At the harmonic transition-state theory on RPBE//rev-vdW-DF2 level, the reaction HN(CH3)2* → N(CH3)2* + H* on Al-terminated γ-TiAl(110) precovered with 8.8 C per nm² (1.37 nm² cell) (remark: the surface itself rearranges; the layer rearranges into a lower form than its reference; an adsorbed state may be short-lived; the layer has a lower arrangement that the search missed; counts from the reactant's rearranged layer; may include a further rebuilding of the surface; the layer is metastable) shows a log10 of the backward rate constant in s⁻¹ (300 °C, per site at unit coverages) of 3.3.